Relaxed structures from a DFT study of these cases:
- an O vacancy with added 2 H near the interface of Al2O3 on 4H-SiC(0001)
- an O vacancy near the interface of Al2O3 on 4H-SiC(0001)

They can include metastable forms and reference structures, such as a clean host or a free molecule. Learned potentials proposed many of the starting structures, and made any amorphous part.

A periodic cell (Al50C75H6O80Si75, charge +4), relaxed in r2SCAN:
286
Lattice="11.0974 0 0 -0.4268 11.0892 0 0.2194 0.2714 24.2736" pbc="T T T"
C 8.177 0.776 0.121
C 10.321 3.055 0.221
C 7.312 3.721 0.21
C 4.28 4.412 0.167
C 6.484 6.632 0.22
C 0.442 8.178 0.215
C 8.682 8.89 0.248
C 5.587 9.606 0.171
C 0.058 0.068 0.291
C 5.174 1.491 0.306
C 3.428 7.481 0.255
C 2.587 10.449 0.286
C 2.21 2.311 0.376
C 1.29 5.207 0.375
C 9.461 5.951 0.422
Si 6.485 0.242 0.793
Si 8.605 2.498 0.785
Si 5.607 3.245 0.829
Si 4.741 6.161 0.75
Si 6.894 8.376 0.773
Si 9.002 10.659 0.842
Si 0.457 1.817 0.877
Si 7.731 5.423 0.89
Si 1.709 6.984 0.859
Si 3.926 9.177 0.883
Si 0.874 9.873 0.879
Si 3.493 1.047 0.973
Si 2.64 4.029 0.997
Si 9.915 7.67 0.981
Si 10.707 4.713 1.05
C 6.479 0.272 2.719
C 8.61 2.497 2.723
C 5.612 3.243 2.745
C 4.746 6.197 2.697
C 6.919 8.412 2.703
C 9.035 10.641 2.746
C 3.484 1.032 2.822
C 0.503 1.779 2.775
C 2.631 3.999 2.847
C 7.742 5.444 2.781
C 1.766 6.938 2.769
C 9.894 7.677 2.836
C 3.902 9.172 2.765
C 0.926 9.898 2.771
C 10.731 4.715 2.882
Si 6.903 2.004 3.345
Si 5.2 7.915 3.335
Si 1.768 0.531 3.4
Si 9.883 1.278 3.373
Si 3.926 2.763 3.421
Si 0.926 3.485 3.45
Si 9.01 4.211 3.414
Si 6.029 4.97 3.371
Si 3.062 5.732 3.405
Si 0.078 6.451 3.446
Si 8.175 7.174 3.384
Si 2.199 8.661 3.391
Si 10.313 9.412 3.395
Si 7.329 10.136 3.352
Si 4.356 10.881 3.39
C 1.782 0.525 5.3
C 9.894 1.275 5.283
C 6.905 2.008 5.273
C 3.925 2.749 5.316
C 0.94 3.483 5.336
C 9.035 4.226 5.309
C 6.043 4.971 5.288
C 3.07 5.715 5.312
C 0.089 6.446 5.332
C 8.188 7.179 5.285
C 5.202 7.913 5.261
C 2.211 8.656 5.294
C 10.325 9.406 5.288
C 7.334 10.134 5.271
C 4.35 10.876 5.295
Si 6.485 0.281 5.869
Si 3.49 1.019 5.898
Si 0.506 1.756 5.913
Si 8.612 2.506 5.887
Si 5.634 3.249 5.897
Si 2.649 3.986 5.927
Si 10.752 4.72 5.926
Si 7.756 5.459 5.9
Si 4.773 6.199 5.917
Si 1.795 6.938 5.935
Si 9.897 7.68 5.901
Si 6.91 8.403 5.872
Si 3.921 9.14 5.881
Si 0.933 9.886 5.904
Si 9.048 10.633 5.874
C 6.489 0.279 7.815
C 3.491 1.012 7.808
C 0.516 1.75 7.812
C 8.621 2.517 7.79
C 5.644 3.255 7.813
C 2.66 3.979 7.833
C 10.766 4.722 7.824
C 7.776 5.462 7.801
C 4.78 6.194 7.842
C 1.804 6.929 7.845
C 9.905 7.679 7.796
C 6.92 8.394 7.778
C 3.922 9.137 7.793
C 0.943 9.871 7.803
C 9.062 10.624 7.774
Si 8.24 0.785 8.329
Si 5.631 9.597 8.341
Si 5.187 1.543 8.362
Si 2.218 2.26 8.425
Si 10.338 2.994 8.407
Si 7.349 3.759 8.433
Si 9.483 5.963 8.425
Si 6.497 6.669 8.428
Si 0.509 8.149 8.44
Si 8.626 8.901 8.391
Si 2.641 10.363 8.412
Si -0.323 11.105 8.413
Si 4.361 4.468 8.467
Si 1.381 5.201 8.456
Si 3.504 7.427 8.47
C 8.226 0.786 10.243
C 5.205 1.522 10.31
C 10.334 2.986 10.3
C 9.504 5.98 10.315
C 6.51 6.675 10.348
C 8.616 8.912 10.299
C 5.652 9.618 10.276
C 2.643 10.358 10.323
C -0.325 11.085 10.321
Si 6.508 0.276 10.373
C 2.233 2.25 10.353
C 7.36 3.777 10.367
C 4.378 4.443 10.419
C 1.4 5.183 10.381
C 3.514 7.452 10.423
C 0.511 8.133 10.357
Si 3.488 0.983 10.847
Si 8.625 2.514 10.825
Si 6.927 8.399 10.846
Si 0.504 1.738 10.886
Si 10.758 4.722 10.929
Si 9.047 10.63 10.867
Si 5.689 3.224 11.004
Si 2.663 3.957 10.991
Si 7.843 5.515 11.007
Si 4.804 6.193 10.975
Si 1.788 6.906 10.973
Si 9.893 7.695 10.961
Si 3.959 9.206 10.972
Si 0.942 9.839 10.958
H 0.488 1.708 12.372
O 3.506 0.968 12.519
O 8.522 2.389 12.479
O 10.691 4.72 12.525
H 4.811 6.188 12.481
O 9.004 10.726 12.507
O 9.695 7.92 12.628
O 6.874 8.308 12.569
O 4.19 9.496 12.585
O 0.912 9.641 12.614
O 5.77 3.03 12.655
O 2.715 3.901 12.746
O 8.058 5.711 12.662
O 1.784 6.84 12.662
H 6.064 8.682 12.967
Al 3.211 2.345 13.641
Al 8.17 7.365 13.619
Al 9.505 1.137 13.651
Al 7.153 2.598 13.657
Al 9.439 4.344 13.677
Al 9.981 9.5 13.703
Al 3.937 10.869 13.712
Al 1.731 8.404 13.809
Al 2.39 5.482 13.936
O 10.214 2.73 14.148
H 4.779 4.694 14.242
O 7.783 1.051 14.417
O 10.337 11.18 14.394
O 4.509 1.569 14.596
O 1.845 1.711 14.642
O 7.816 3.909 14.59
O 8.549 8.923 14.604
O 2.576 10.074 14.6
O 4.018 4.672 14.845
O 2.701 7.113 14.782
O 0.294 8.872 14.845
Al 0.913 10.958 14.894
O 1.238 4.563 15.035
O 9.784 5.469 15.015
Al 0.559 2.857 15.088
O 5.132 10.356 15.08
O 7.507 6.836 15.221
Al 6.603 11.216 15.717
Al 7.908 5.214 15.805
Al 0.08 5.545 16.09
Al 3.824 9.575 16.137
Al 4.636 1.428 16.324
Al 8.044 8.432 16.258
O 10.917 2.426 16.637
Al 4.452 4.511 16.614
Al 2.753 7.196 16.561
O 0.531 10.778 16.64
O 6.351 1.507 16.732
O 0.901 6.951 16.681
Al 0.276 8.655 16.72
O 6.253 4.425 16.774
O 4.474 7.97 16.844
O 2.259 8.925 16.858
O 7.301 10.085 16.864
O 3.462 11.107 17.017
O 3.995 2.856 17.164
O 9.605 8.472 17.166
O 8.951 5.144 17.295
O 3.191 5.578 17.338
Al 0.198 1.043 17.683
Al 6.838 2.96 17.742
O 0.345 4.718 17.698
O 7.229 7.46 17.695
Al 10.029 3.605 17.809
Al 1.887 10.498 17.863
O 8.522 2.682 18.12
Al 5.574 7.781 18.259
O 1.868 1.16 18.358
Al 8.638 6.564 18.375
Al 1.852 5.188 18.523
O 9.604 11.211 18.542
O 0.527 9.107 18.598
Al 3.272 2.177 18.671
Al 7.073 10.325 18.679
O 5.483 9.508 18.848
Al 9.849 9.158 19.041
O 10.687 2.526 19.172
O 2.368 3.595 19.277
O 4.604 1.2 19.443
Al 9.11 1.448 19.422
O 6.114 3.485 19.354
O 9.814 7.291 19.446
O 2.632 10.05 19.364
O 7.332 0.844 19.483
O 5.318 6.468 19.534
O 8.11 9.293 19.607
O 8.115 5.534 19.728
O 1.653 6.486 19.718
Al 4.261 10.47 19.692
Al 1.739 8.452 19.85
Al 6.457 5.145 19.967
Al 0.993 2.844 20.165
Al 5.879 2.07 20.48
O 3.373 8.179 20.574
Al 9.42 6.3 20.935
O 10.158 9.75 20.887
O 1.509 1.363 21.035
Al 4.379 6.929 21.117
O 9.603 1.198 21.197
O 0.615 4.208 21.172
Al 8.497 9.19 21.415
O 4.5 10.353 21.441
Al 11.135 0.269 21.497
Al 1.479 5.829 21.467
O 1.329 9.098 21.528
O 4.391 2.555 21.584
O 3.389 5.479 21.603
O 8.265 7.405 21.711
O 7.187 2.343 21.776
O 6.434 5.153 21.785
O 11.002 6.845 21.759
O 5.723 7.901 21.852
O 9.222 4.698 22.003
Al 3.001 9.342 22.05
O 7.265 10.386 21.953
Al 2.961 1.431 22.145
Al 8.252 0.959 22.394
Al 7.641 3.96 22.522
Al 5.753 9.62 22.48
Al 3.919 4.068 22.614
Al 6.871 6.794 22.57
Al 0.001 8.493 22.575
Al 10.809 4.209 22.744
O 2.742 10.949 23.037
O 0.397 0.363 23.139
O 3.498 8.002 23.088
O 9.386 9.152 23.099
O 2.592 2.818 23.173
O 1.218 5.239 23.222
H 5.367 1.754 23.485
H 9.731 6.273 23.608

A periodic cell (Al50C75H6O80Si75, charge +3, net moment 1 μB), relaxed in r2SCAN:
286
Lattice="11.0974 0 0 -0.4268 11.0892 0 0.2194 0.2714 24.2736" pbc="T T T"
C 8.174 0.777 0.119
C 10.319 3.057 0.22
C 7.309 3.722 0.209
C 4.276 4.414 0.167
C 6.481 6.633 0.219
C 0.439 8.18 0.215
C 8.679 8.891 0.247
C 5.584 9.607 0.17
C 0.055 0.069 0.289
C 5.17 1.493 0.304
C 3.425 7.483 0.256
C 2.584 10.45 0.286
C 2.207 2.313 0.375
C 1.287 5.209 0.376
C 9.457 5.953 0.422
Si 6.482 0.243 0.796
Si 8.602 2.499 0.787
Si 5.603 3.246 0.833
Si 4.737 6.163 0.754
Si 6.891 8.377 0.776
Si 8.999 10.66 0.845
Si 0.454 1.818 0.879
Si 7.727 5.425 0.895
Si 1.705 6.986 0.863
Si 3.923 9.178 0.886
Si 0.871 9.874 0.882
Si 3.49 1.048 0.975
Si 2.636 4.03 0.999
Si 9.911 7.672 0.984
Si 10.703 4.715 1.053
C 6.473 0.272 2.717
C 8.604 2.498 2.721
C 5.606 3.244 2.743
C 4.74 6.198 2.698
C 6.913 8.412 2.702
C 9.028 10.642 2.745
C 3.478 1.033 2.82
C 0.496 1.78 2.775
C 2.624 4 2.847
C 7.736 5.445 2.784
C 1.759 6.94 2.77
C 9.887 7.679 2.837
C 3.896 9.173 2.764
C 0.92 9.899 2.772
C 10.724 4.716 2.883
Si 5.193 7.917 3.342
Si 1.762 0.532 3.406
Si 9.875 1.278 3.38
Si 6.897 2.005 3.351
Si 3.92 2.763 3.426
Si 9.002 4.21 3.422
Si 6.023 4.97 3.377
Si 3.055 5.733 3.409
Si 8.167 7.176 3.392
Si 2.194 8.663 3.397
Si 10.305 9.414 3.402
Si 7.323 10.136 3.358
Si 4.349 10.882 3.394
Si 0.919 3.486 3.454
Si 0.07 6.453 3.451
C 1.774 0.527 5.301
C 9.884 1.275 5.287
C 6.896 2.007 5.268
C 3.917 2.749 5.316
C 0.93 3.483 5.336
C 9.024 4.223 5.313
C 6.034 4.969 5.288
C 3.061 5.715 5.312
C 0.077 6.447 5.333
C 8.175 7.181 5.291
C 5.193 7.915 5.264
C 2.204 8.658 5.297
C 10.313 9.409 5.293
C 7.325 10.134 5.268
C 4.34 10.876 5.289
Si 6.475 0.28 5.881
Si 3.485 1.018 5.909
Si 0.496 1.755 5.918
Si 8.597 2.501 5.903
Si 5.627 3.244 5.909
Si 2.641 3.985 5.93
Si 10.741 4.719 5.93
Si 7.745 5.459 5.908
Si 4.766 6.199 5.92
Si 1.784 6.938 5.938
Si 9.885 7.682 5.909
Si 6.897 8.41 5.891
Si 3.916 9.145 5.895
Si 0.923 9.887 5.909
Si 9.031 10.635 5.891
C 6.474 0.277 7.778
C 3.489 1.013 7.812
C 0.505 1.75 7.812
C 8.602 2.505 7.802
C 5.635 3.246 7.816
C 2.649 3.977 7.831
C 10.752 4.719 7.824
C 7.762 5.463 7.805
C 4.771 6.192 7.838
C 1.791 6.928 7.841
C 9.891 7.681 7.801
C 6.899 8.406 7.795
C 3.918 9.142 7.802
C 0.929 9.873 7.804
C 9.037 10.63 7.788
Si 8.179 0.771 8.38
Si 5.206 1.516 8.402
Si 2.212 2.254 8.425
Si 10.319 2.987 8.409
Si 7.336 3.755 8.44
Si 9.47 5.962 8.428
Si 6.485 6.677 8.434
Si 0.498 8.151 8.44
Si 8.608 8.906 8.403
Si 5.624 9.641 8.396
Si 2.632 10.365 8.414
Si -0.344 11.106 8.414
Si 4.354 4.461 8.464
Si 1.369 5.199 8.454
Si 3.495 7.429 8.462
C 8.18 0.777 10.277
C 5.198 1.521 10.31
C 10.319 2.983 10.299
C 9.492 5.979 10.315
C 8.6 8.912 10.311
C 5.627 9.632 10.317
C 2.63 10.358 10.319
C 10.757 11.086 10.317
C 2.219 2.249 10.353
C 7.348 3.776 10.371
C 4.363 4.445 10.41
C 1.384 5.179 10.378
C 6.497 6.674 10.355
C 3.494 7.436 10.399
C 0.502 8.135 10.356
Si 3.491 0.988 10.837
Si 8.61 2.5 10.826
Si 6.476 0.279 10.862
Si 0.491 1.737 10.881
Si 10.744 4.716 10.926
Si 6.9 8.405 10.855
Si 0.931 9.848 10.949
Si 9.026 10.642 10.87
Si 5.667 3.219 10.997
Si 2.653 3.955 10.983
Si 7.83 5.509 11.009
Si 4.786 6.19 10.965
Si 1.777 6.901 10.963
Si 9.882 7.696 10.956
Si 3.931 9.177 10.965
H 0.477 1.706 12.368
O 3.503 0.955 12.515
O 8.535 2.427 12.494
O 10.686 4.712 12.524
H 4.777 6.189 12.473
O 9.029 10.726 12.517
O 9.71 7.912 12.626
O 6.883 8.289 12.587
O 4.022 9.368 12.61
O 0.899 9.658 12.611
O 5.754 3.075 12.659
O 2.722 3.901 12.74
O 8.061 5.704 12.666
O 1.796 6.843 12.653
H 6.087 8.652 13.012
Al 3.242 2.342 13.627
Al 7.134 2.577 13.644
Al 8.195 7.363 13.613
Al 9.522 1.133 13.657
Al 9.426 4.308 13.657
Al 10.025 9.501 13.685
Al 3.992 10.855 13.654
Al 1.809 8.439 13.771
Al 2.413 5.493 13.915
O 10.234 2.723 14.156
H 4.793 4.662 14.224
O 7.818 1.061 14.438
O 10.362 11.183 14.402
O 4.549 1.585 14.584
O 1.876 1.72 14.644
O 7.806 3.89 14.592
O 8.592 8.919 14.602
O 2.612 10.107 14.607
O 4.037 4.673 14.834
O 2.74 7.124 14.767
O 0.348 8.88 14.832
Al 0.942 10.962 14.881
O 1.261 4.572 15.023
O 9.788 5.429 15.014
Al 0.584 2.862 15.077
O 5.159 10.345 15.055
O 7.538 6.837 15.225
Al 6.62 11.214 15.706
Al 7.937 5.206 15.787
Al 0.101 5.545 16.065
Al 3.834 9.586 16.107
Al 8.072 8.433 16.248
Al 4.649 1.431 16.308
Al 2.775 7.2 16.542
O 10.947 2.43 16.636
Al 4.464 4.511 16.599
O 0.556 10.778 16.634
O 6.36 1.499 16.735
O 0.92 6.951 16.663
Al 0.302 8.661 16.698
O 6.258 4.424 16.778
O 4.493 7.979 16.833
O 2.279 8.927 16.855
O 7.314 10.083 16.859
O 3.488 11.109 17.016
O 4.004 2.856 17.156
O 9.631 8.483 17.16
O 8.951 5.138 17.298
O 3.206 5.582 17.329
Al 0.218 1.036 17.665
Al 6.849 2.958 17.73
O 0.354 4.726 17.684
O 7.246 7.467 17.695
Al 10.042 3.606 17.796
Al 1.91 10.497 17.856
O 8.534 2.677 18.106
Al 5.588 7.786 18.246
O 1.882 1.159 18.357
Al 8.642 6.554 18.371
Al 1.86 5.195 18.507
O 9.626 11.217 18.538
O 0.544 9.104 18.594
Al 3.283 2.18 18.661
Al 7.084 10.326 18.67
O 5.497 9.507 18.851
Al 9.864 9.152 19.027
O 10.689 2.542 19.174
O 2.375 3.598 19.267
O 4.612 1.204 19.444
Al 9.123 1.451 19.411
O 6.126 3.483 19.351
O 9.818 7.288 19.44
O 2.645 10.052 19.363
O 7.346 0.844 19.479
O 5.328 6.471 19.527
O 8.127 9.301 19.601
O 8.122 5.533 19.73
O 1.66 6.485 19.714
Al 4.274 10.474 19.688
Al 1.749 8.453 19.844
Al 6.463 5.144 19.961
Al 1.001 2.849 20.159
Al 5.885 2.075 20.478
O 3.38 8.177 20.572
Al 9.423 6.301 20.931
O 10.169 9.748 20.888
O 1.512 1.366 21.033
Al 4.387 6.927 21.109
O 9.607 1.197 21.193
O 0.624 4.209 21.173
Al 8.504 9.193 21.408
O 4.506 10.353 21.439
Al 11.139 0.271 21.494
Al 1.483 5.831 21.463
O 1.337 9.094 21.525
O 4.395 2.559 21.584
O 3.395 5.48 21.599
O 8.266 7.407 21.705
O 7.191 2.344 21.775
O 6.438 5.154 21.781
O 11.004 6.847 21.755
O 5.726 7.901 21.851
O 7.268 10.386 21.948
O 9.226 4.699 22.003
Al 3.007 9.342 22.048
Al 2.965 1.433 22.144
Al 8.256 0.959 22.391
Al 7.644 3.962 22.523
Al 5.757 9.62 22.481
Al 3.918 4.071 22.616
Al 6.875 6.796 22.57
Al 0.003 8.497 22.572
Al 10.813 4.21 22.744
O 2.743 10.95 23.034
O 0.394 0.361 23.137
O 3.498 8.003 23.089
O 9.384 9.152 23.097
O 2.591 2.82 23.171
O 1.22 5.243 23.221
H 5.364 1.755 23.484
H 9.726 6.275 23.608

A periodic cell (Al50C75H6O80Si75, charge +2), relaxed in r2SCAN:
286
Lattice="11.0974 0 0 -0.4268 11.0892 0 0.2194 0.2714 24.2736" pbc="T T T"
C 8.164 0.775 0.12
C 10.309 3.056 0.218
C 7.298 3.722 0.212
C 4.266 4.414 0.172
C 6.472 6.632 0.221
C 0.427 8.181 0.21
C 8.667 8.891 0.249
C 5.575 9.606 0.172
C 0.045 0.067 0.291
C 5.159 1.491 0.308
C 3.416 7.484 0.26
C 2.574 10.45 0.287
C 2.198 2.312 0.377
C 1.277 5.21 0.379
C 9.445 5.952 0.424
Si 6.471 0.241 0.8
Si 8.591 2.497 0.791
Si 5.592 3.244 0.837
Si 4.726 6.162 0.758
Si 6.88 8.376 0.783
Si 8.987 10.658 0.85
Si 0.443 1.816 0.881
Si 7.716 5.423 0.901
Si 1.693 6.988 0.864
Si 3.912 9.178 0.891
Si 0.859 9.872 0.885
Si 3.478 1.046 0.98
Si 2.624 4.029 1.003
Si 9.9 7.672 0.984
Si 10.69 4.714 1.054
C 6.456 0.268 2.721
C 8.586 2.493 2.725
C 5.589 3.239 2.747
C 4.723 6.194 2.702
C 6.894 8.409 2.708
C 9.009 10.638 2.75
C 3.46 1.029 2.824
C 0.478 1.775 2.777
C 2.606 3.995 2.849
C 7.718 5.441 2.788
C 1.739 6.936 2.772
C 9.868 7.676 2.838
C 3.879 9.17 2.768
C 0.901 9.895 2.775
C 10.704 4.711 2.884
Si 1.744 0.528 3.412
Si 9.855 1.273 3.388
Si 6.878 1.998 3.361
Si 3.902 2.758 3.432
Si 8.982 4.204 3.43
Si 6.005 4.964 3.384
Si 3.036 5.729 3.412
Si 8.147 7.173 3.401
Si 5.175 7.914 3.35
Si 2.174 8.659 3.403
Si 10.284 9.411 3.41
Si 7.302 10.132 3.37
Si 4.331 10.878 3.404
Si 0.899 3.481 3.457
Si 0.049 6.448 3.454
C 1.75 0.521 5.303
C 9.858 1.268 5.293
C 6.87 1.996 5.277
C 3.893 2.742 5.319
C 0.904 3.477 5.337
C 8.996 4.211 5.322
C 6.01 4.96 5.291
C 3.037 5.708 5.312
C 0.048 6.44 5.333
C 8.147 7.176 5.298
C 5.168 7.909 5.269
C 2.178 8.652 5.299
C 10.284 9.405 5.3
C 7.297 10.127 5.277
C 4.315 10.87 5.296
Si 6.447 0.27 5.907
Si 3.461 1.012 5.92
Si 0.47 1.748 5.925
Si 8.568 2.487 5.923
Si 5.602 3.234 5.922
Si 2.616 3.977 5.935
Si 10.712 4.71 5.937
Si 7.718 5.452 5.919
Si 4.743 6.191 5.925
Si 1.756 6.93 5.938
Si 9.856 7.676 5.917
Si 6.868 8.406 5.909
Si 3.89 9.139 5.907
Si 0.896 9.882 5.915
Si 8.998 10.631 5.91
C 6.435 0.261 7.801
C 3.46 1.006 7.814
C 0.473 1.742 7.813
C 8.564 2.484 7.82
C 5.606 3.232 7.822
C 2.619 3.967 7.83
C 10.718 4.706 7.826
C 7.729 5.455 7.813
C 4.745 6.181 7.834
C 1.755 6.913 7.832
C 9.859 7.673 7.804
C 6.864 8.402 7.813
C 3.884 9.131 7.806
C 0.894 9.867 7.803
C 8.994 10.628 7.806
Si 8.12 0.754 8.445
Si 5.179 1.501 8.439
Si 2.182 2.243 8.432
Si 10.28 2.972 8.419
Si 9.438 5.952 8.434
Si 6.453 6.673 8.45
Si 3.46 7.411 8.449
Si 0.469 8.142 8.438
Si 8.575 8.9 8.419
Si 5.582 9.635 8.446
Si 2.599 10.361 8.416
Si 10.713 11.099 8.418
Si 7.305 3.744 8.453
Si 4.326 4.449 8.465
Si 1.335 5.184 8.456
C 5.162 1.508 10.324
C 10.275 2.964 10.303
C 9.459 5.968 10.316
C 0.476 8.126 10.348
C 8.566 8.903 10.319
C 2.593 10.352 10.311
C 10.712 11.081 10.311
C 8.093 0.751 10.352
C 2.18 2.237 10.356
C 7.319 3.767 10.374
C 4.331 4.435 10.397
C 1.344 5.156 10.376
C 6.462 6.666 10.378
C 3.446 7.394 10.359
C 5.561 9.606 10.364
Si 3.462 0.986 10.847
Si 0.454 1.727 10.883
Si 8.563 2.477 10.853
Si 10.705 4.697 10.926
Si 6.861 8.399 10.876
Si 0.893 9.851 10.93
Si 8.979 10.64 10.888
Si 5.634 3.208 10.989
Si 2.627 3.941 10.986
Si 7.798 5.499 11.02
Si 4.744 6.175 10.961
Si 1.743 6.876 10.954
Si 9.86 7.686 10.952
Si 3.852 9.114 10.951
Si 6.35 0.24 11.135
H 0.443 1.689 12.367
O 3.486 0.947 12.526
O 8.529 2.462 12.529
O 10.645 4.69 12.521
H 4.706 6.18 12.465
O 9.034 10.707 12.537
O 5.743 3.127 12.647
O 1.819 6.833 12.634
O 9.749 7.885 12.622
O 6.91 8.301 12.617
O 3.705 9.194 12.619
O 0.868 9.685 12.59
O 2.734 3.896 12.735
O 8.027 5.714 12.669
H 6.79 9.167 13.042
Al 4.191 10.825 13.49
Al 3.305 2.344 13.628
Al 8.238 7.344 13.604
Al 9.55 1.11 13.681
Al 7.079 2.534 13.661
Al 9.413 4.221 13.66
Al 2.04 8.535 13.651
Al 10.129 9.486 13.662
Al 2.462 5.524 13.892
O 10.275 2.691 14.168
H 4.826 4.651 14.205
O 10.42 11.181 14.394
O 7.873 1.065 14.48
O 4.676 1.72 14.577
O 7.793 3.86 14.602
O 8.656 8.916 14.582
O 2.721 10.187 14.593
O 1.942 1.733 14.662
O 2.829 7.155 14.728
O 4.075 4.705 14.82
O 0.475 8.926 14.801
Al 1.014 10.95 14.855
O 1.307 4.585 15
O 9.807 5.355 15.023
O 5.225 10.354 15.035
Al 0.637 2.865 15.068
O 7.612 6.837 15.237
Al 6.655 11.224 15.724
Al 7.976 5.19 15.777
Al 0.148 5.549 16.027
Al 3.864 9.631 16.052
Al 8.127 8.438 16.233
Al 4.682 1.461 16.282
Al 2.825 7.226 16.498
O 10.997 2.443 16.639
Al 4.491 4.524 16.579
O 0.965 6.963 16.617
O 0.606 10.788 16.623
Al 0.364 8.681 16.651
O 6.386 1.496 16.76
O 6.279 4.435 16.788
O 4.534 8.011 16.815
O 2.324 8.948 16.839
O 7.359 10.085 16.865
O 3.531 11.137 17.008
O 9.687 8.509 17.138
O 4.032 2.875 17.157
O 8.957 5.129 17.31
O 3.238 5.604 17.314
Al 0.26 1.029 17.637
Al 6.875 2.966 17.724
O 0.377 4.75 17.662
O 7.283 7.482 17.697
Al 10.071 3.615 17.78
Al 1.959 10.509 17.839
O 8.562 2.674 18.088
Al 5.617 7.803 18.224
O 1.909 1.168 18.363
Al 8.652 6.54 18.369
Al 1.886 5.214 18.483
O 9.676 11.234 18.542
Al 3.309 2.193 18.648
O 0.58 9.102 18.587
Al 7.115 10.334 18.668
O 5.532 9.514 18.864
Al 9.9 9.142 19.002
O 10.697 2.579 19.187
O 2.395 3.613 19.257
Al 9.154 1.465 19.4
O 6.152 3.487 19.354
O 9.831 7.285 19.428
O 2.677 10.058 19.355
O 7.378 0.849 19.482
O 4.632 1.215 19.453
O 5.35 6.48 19.516
O 8.168 9.317 19.594
O 8.135 5.534 19.739
O 1.679 6.489 19.71
Al 4.303 10.484 19.685
Al 1.776 8.461 19.832
Al 6.476 5.148 19.956
Al 1.023 2.861 20.148
Al 5.902 2.084 20.477
O 3.4 8.181 20.57
Al 9.432 6.306 20.927
O 10.194 9.736 20.909
O 1.52 1.375 21.037
Al 4.404 6.925 21.089
O 9.617 1.197 21.191
O 0.641 4.213 21.176
Al 8.514 9.197 21.4
O 4.515 10.359 21.442
Al 11.149 0.277 21.489
Al 1.488 5.839 21.457
O 1.357 9.091 21.517
O 4.403 2.568 21.588
O 3.405 5.487 21.599
O 8.269 7.41 21.697
O 7.199 2.347 21.78
O 6.444 5.159 21.779
O 11.009 6.854 21.75
O 5.729 7.902 21.853
O 7.272 10.384 21.945
O 9.233 4.701 22.006
Al 3.02 9.343 22.045
Al 2.976 1.437 22.142
Al 8.263 0.958 22.387
Al 7.648 3.965 22.525
Al 5.763 9.621 22.483
Al 3.917 4.075 22.619
Al 6.88 6.799 22.57
Al 0 8.518 22.553
Al 10.821 4.209 22.741
O 2.743 10.953 23.034
O 0.384 0.346 23.138
O 3.498 8.01 23.096
O 9.372 9.15 23.101
O 2.59 2.818 23.173
O 1.22 5.246 23.222
H 5.355 1.753 23.488
H 9.714 6.273 23.61
